Computed values

Th2Co [C2/m] | r2SCAN | average volume per atom 24.5 A^3/atom
Hf5Ti [Imm2] | r2SCAN | magnetic moment at the Ti site 0.34 μB
O4RhSb [I41md] | HSE06 | calculated direct band gap 2.15 eV | calculated SOC-corrected band gap 1.98 eV | calculated minimum direct band gap with spin-orbit coupling 2.14 eV
Sr3Rh3As2 [Pnma] | r2SCAN | average volume per atom 22.6 A^3/atom